First-principles data

[LDA] rutile TiO2 with 1 V for Ti and 1 N for O in 16 formula units, lowest arrangement found, stress-free, space group Cm, the ideal rutile cell's axes a ≤ b (remark: the same calculation in PBEsol on the r2SCAN+rVV10 structure missed its lab check): a-axis high-frequency permittivity ε_∞ = 7.60, bb component of the electronic dielectric tensor = 7.60, electronic (ion-clamped) permittivity along c = 8.95
[DD-r2SCAN] GaP, substitutional Cu impurity at the Ga site (Cu_Ga), spin magnetic moments of 2 and 1 μB in charge states 0 and -1, respectively (remark: such values missed their lab check): Franck–Condon shift d_FC in charge state 0, from the geometry of charge state -1 = 0.10 eV, dimensionless Huang–Rhys coupling constant S for the defect relaxing in charge state 0 from its charge -1 geometry = 4.8, effective mode energy in charge state 0, one-dimensional 0/-1 configuration coordinate = 17 meV, Franck–Condon shift d_FC in charge state -1, from the geometry of charge state 0 = 0.11 eV, dimensionless Huang–Rhys coupling constant S for the defect relaxing in charge state -1 from its charge 0 geometry = 5.2, effective mode energy in charge state -1, one-dimensional 0/-1 configuration coordinate = 18 meV
[LDA] an SnS-type monolayer of SnGeSe2 (Ge and Se above, Sn and Se below), relaxed from a polar start (remark: not checked against measurements): effective charge per metal atom averaged over the polar displacement = 5.4 e
[DD-r2SCAN] hexagonal GeO₂, Hf–F complex (Hf_Ge–F_O), most stable geometry for each charge state (remark: not checked against measurements): lowest of the three principal elastic dipole components, charge +1, Fermi level pinned to the VBM (positive = lattice dilation) = -1.0 eV, P_2 (principal elastic dipole components ordered P_1 ≤ P_2 ≤ P_3, positive = expansive), q = +1, E_F = E_VBM = 3.0 eV, largest principal value of the elastic dipole tensor in charge state +1 with the Fermi level at the VBM (positive for lattice expansion) = 6.7 eV
[r2SCAN] a-InGaZnO (In:Ga:Zn = 1:2:1), O atom (bonded to 1 In and 2 Ga; 3.13 Å from the defect) at an O vacancy (charge +2; the missing O was bonded to 1 In, 1 Ga and 1 Zn; nearest metals Zn at 2.4 Å, Ga at 2.8 Å, In at 2.9 Å, Ga at 3.1 Å and Ga at 3.2 Å) (remark: not checked against measurements; a learned potential made the glass; without the cell's charged background, about 0.2 eV higher per unit of positive charge; with the core hole its sign may differ): ΔE_B(O 1s, initial state) with respect to the pristine-film O average = 0.82 eV, initial-state O 1s core-level binding energy shift relative to the same atom in the defect-free structure = 0.22 eV
[r2SCAN+rVV10] bare Ru(0001), band of the C-C stretch of CH3 bonded to C (2 modes per cell) at the reacting site after the step ZnEt2 → ZnEt* + Et*, 1.0 nm² cell (remark: such values missed their lab check in r2SCAN+rVV10; the product may have lower forms): harmonic frequency ω of the band's lowest-frequency mode = 972 cm-1, harmonic wave number of the uppermost mode in the band = 1002 cm-1
[collision theory for hard spheres 5 Å across] gas-phase oxidative insertion of Ir(Me-amd)(CO) into SiH₂Cl₂ to form IrH(Me-amd)(SiHCl₂)(CO), Me-amd: N,N'-dimethylacetamidinate (remark: not checked against measurements; no saddle was found, and the real rate may be far lower; may be far slower at low pressure; a second search found a slower path, over a saddle): upper-bound log₁₀[k_∞(100 °C)/(cm³ molec⁻¹ s⁻¹)] = -9.6, upper-bound log₁₀[k_∞(200 °C)/(cm³ molec⁻¹ s⁻¹)] = -9.5, upper-bound log₁₀[k_∞(300 °C)/(cm³ molec⁻¹ s⁻¹)] = -9.5, upper-bound log₁₀[k_∞(400 °C)/(cm³ molec⁻¹ s⁻¹)] = -9.5
[CCSD(T)//ωB97X-D3(BJ)] gas-phase dissociative electron attachment e⁻ + Htriaz → (CH3)2CHNNNH + iPr⁻, parent molecule: 1,3-diisopropyltriazene (remark: not checked against measurements): thermochemical threshold E_th(0 K) = 3.56 eV
[HSE06] H_i near the interfaces of HfO₂ with a SiO₂ interlayer on Si(110), 0.1 Å into the Si from interface 1, the upper (110) face of Si against SiO2, bonded to 1 O at charge +1, bonded to 1 Si at charge -1 (remark: one site in one model; one charge is only metastable; its rebonding leaves an atom further out short of a bond; its depth differs with its charge; this method missed its lab check): E_t − E_v (+1/0), Si = 1.14 eV, (+1/0) charge transition level below the CBM of Si = -0.02 eV, ε(+1/0) − E_VBM, a-SiO₂ = 4.68 eV, energy from the +1/0 transition level up to the amorphous SiO₂ CBM = 2.79 eV, ε(+1/0) − E_VBM, a-HfO₂ = 4.00 eV, energy from the +1/0 transition level up to the amorphous HfO₂ CBM = 1.56 eV
[HSE06 on r2SCAN geometries] a-InGaZnO (In:Ga:Zn = 2:3:1), H atom (neighbours Ga at 1.65 Å (which has 4 O), In at 2.29 Å (5 O); nearest O at 2.63 and 2.63 Å) at an O vacancy holding one H (charge 0; as H on metal; the missing O was bonded to 2 In and 2 Ga; nearest metals Ga at 2.0 Å, Ga at 2.0 Å, In at 2.5 Å, In at 2.5 Å and In at 3.5 Å) (remark: a learned potential made the glass; this form is never the stable one in HSE06): s-channel spin population in the atom's projector augmented-wave sphere = 0.022 electrons
[r2SCAN ΔSCF on r2SCAN+rVV10 geometries] (101)-oriented α-cristobalite SiO₂ with a single-silanol surface concentration of 4.9 × 10¹⁴ cm⁻², O atom (in C4H13N2O3Si; bonded to 2 O) of the adsorbed product of the step O-SiH(NMe2)2* + O3 → O-Si(NMe2)2(OOOH)* (earlier: SiH(NMe2)3 binds at O-H and loses NMe2 as HNMe2), areal coverage of 0.61 per square nanometer (remark: its lab check passed, but had no case like this; the product may have lower forms): ΔBE_initial(O 1s) vs. substrate peak = 3.32 eV
[optB88-vdW//rev-vdW-DF2] reaction SiH3N(CH3)2* → N(CH3)2* + SiH3* on Si-terminated IrSi(011) (axes b < a < c) precovered with 7.6 Si per nm², surface cell area 1.57 nm² (remark: the same calculation in rev-vdW-DF2 missed its lab check on clean surfaces' barriers; the clean surface's value is doubtful): transition-state energy relative to that on the clean surface, both referenced to the gas phase = 0.51 eV
[harmonic transition-state theory on r2SCAN+rVV10//rev-vdW-DF2] elementary step N₂H₄* → 2 NH₂* on an Ir(211) slab with 1.6 EtCp/nm² precoverage, surface cell area 1.82 nm² (remark: the same calculation in rev-vdW-DF2 missed its lab check on clean surfaces' barriers): log10 of the forward rate coefficient in s⁻¹ at 200 °C = 11.1, log10 of the forward rate coefficient in s⁻¹ at 300 °C = 11.5, log10 of the forward rate coefficient in s⁻¹ at 400 °C = 11.7, log10(k_rev/s⁻¹) at 300 °C, per site at unit coverages = -12.1
[HSE06] ZnSe, substitutional C impurity at the Zn site (C_Zn), uncharged (remark: from a small supercell, whose images affect the defect strongly): direction-independent on-site spring constant k of carbon = 6.4 eV/Å²
[HSE06] interstitial Cl in amorphous InGaZnO4 (cooled at 270 K/ps), at a site where it rests at charge -1 as a chloride ion, with Cl bonded to Zn at 2.38 Å, Zn at 2.40 Å, In at 2.75 Å, Fermi level at the conduction band minimum, against ½Cl2 (remark: a learned potential made the glass; not checked against measurements; one site in one model): charged-state formation energy (q = -1) = -0.94 eV
[PBEsol ΔSCF on HSE06 geometries] Hf0.5Zr0.5O2/SiO2 on Si(001), O atom (bonded to 1 Hf at 2.01 Å and 2 Zr at 2.18 to 2.20 Å; 2.7 Å from the defect's centre; 1.9 Å into the amorphous Hf0.5Zr0.5O2 from the SiO2/Hf0.5Zr0.5O2 interface nearest the channel's lower face) at an O vacancy (charge 0; 2.8 Å into the amorphous Hf0.5Zr0.5O2 from the SiO2/Hf0.5Zr0.5O2 interface nearest the channel's lower face) in a stack (remark: atoms' shifts narrowly missed their lab check; one small model of the interface; a final state kept from drawing electrons into an empty level; includes this model's interface dipole): O 1s binding energy shift with respect to the average peak position within the amorphous SiO₂ on top of the channel without the defect = -1.78 eV, ΔE_IS(O 1s) relative to the mean line in defect-free amorphous SiO₂ on the channel's upper face = -0.27 eV, relaxation (final-state) component of the O 1s BE shift with respect to the mean line in the undefected amorphous SiO₂ on the channel's upper face = -1.51 eV
[PBEsol on rescaled r2SCAN geometries] VSi2 [P6222], free-standing 0.61 nm diameter [0001] nanowire, 15 atoms per repeat, as V5Si10 (remark: partly reconstructed from the ideal cut; functionals differ widely on its moments; its moments gain little, and may vanish with more k-points): largest atomic moment, m_max = 0.22 Bohr magnetons, minimum atomic magnetic moment m_min (negative when opposite to the largest moment) = -0.01 Bohr magnetons, signed sum of atomic magnetic moments in the 15-atom cell = 0.36 Bohr magnetons
[PBEsol on r2SCAN+rVV10 geometries] polar Pca2_1 Hf₀.₅Zr₀.₅O₂(001) slab between the (110) faces of two molybdenum electrodes shorted together, 8 cation planes thick, ordered alloy, bcc Mo strained to fit the film, abrupt single-domain model, polarization relative to cubic fluorite, Al replacing the metal in the top electrode's first plane, P pointing toward the top interface (remark: not checked against measurements): out-of-plane electric field in the film (negative when opposite to the polarization) = -4.5 MV/cm
[PBEsol ΔSCF on r2SCAN+rVV10 geometries] surface-hydroxylated bixbyite-structured In₂O₃(111) bearing 3.4 bridge-bonded OH per nm², C atom (in C12H33HfN4; bonded to 3 H and N; C-N 1.48 Å) of reacted Hf(NEtMe)4 (turned into C12H33HfN4 (with H from the slab, on O)), areal coverage of 0.56 per square nanometer (remark: not checked against measurements; other products may be lower): carbon 1s core-electron binding-energy shift relative to C bonded to 3 H and N in gaseous Hf(NEtMe)4, averaged over 4 such atoms = -0.24 eV
[r2SCAN] Cu₂O [#224], H–Cl complex (Hᵢ–Cl_O), charge -2, C1 symmetry, local vibrational mode: the highest of 3, mainly a stretch of Cu-H (remark: the structure may be metastable in r2SCAN): harmonic vibrational wavenumber = 1615 cm-1, harmonic wavenumber with deuterium substituted for the hydrogen atom of the defect = 1149 cm-1
[LAK on r2SCAN geometries] amorphous oxide of Ga and Zn in the atomic ratio 1:1, Zn atom (bonded to 4 O; 3.78 Å from the defect) at an O vacancy holding one H (charge +1; as H on metal; the missing O was bonded to 2 Ga and 1 Zn; nearest metals Ga at 1.8 Å, Zn at 2.0 Å, Ga at 3.1 Å, Ga at 3.5 Å and Zn at 3.6 Å) (remark: such values missed their lab check; a learned potential made the glass): zinc-67 quadrupolar coupling C_Q = 17.8 MHz
[HSE06 on r2SCAN geometries] Si (Fd-3m) substitutionally doped with 1.5×10²¹ cm⁻³ Ti (3.12 at.%), periodic dopants in charge state q = 0, undoped lattice parameters from r2SCAN, w/o SOC (remark: not checked against measurements): mean energy of the Ti d level in the valence band (above the valence band edge) = -0.44 eV, bottom of the Ti d level in the valence band (above the valence band edge) = -0.47 eV, top of the Ti d level in the valence band (above the valence band edge) = -0.42 eV, filling of the Ti d level in the valence band = 100 %, share on Ti of the Ti d level in the valence band = 35 %
[r2SCAN] VN [#225], pure shear stress on the (001) plane in the [110] direction (remark: in r2SCAN the structure is unstable, or nearly so, even before it's strained; run without spin, though a magnetic state lies lower at the highest stress): length of the most stretched V–N bond at 38.5% shear strain = 2.287 Å, length of the most stretched V–N bond at 40.2% shear strain = 2.317 Å, length of the most stretched V–N bond at 42% shear strain = 2.485 Å
[RPBE on rescaled r2SCAN geometries] NiSi2 [Fm-3m], free-standing 1.55 nm thick (111) film, 15 atomic layers, both faces Si-terminated and cut 0.78 Å above the next Ni layer, 300 K, current along [1-21] (remark: not checked against measurements): conductance per unit cross section relative to bulk in the ballistic limit = 0.886, (σ/τ)/(σ/τ)_bulk at equal constant τ = 0.788